Calculated properties

With r2SCAN+rVV10, averaged at 300 K, we obtain for GeSi2O6 (Pbcn) an average effective mass of holes of 1.57 m_e.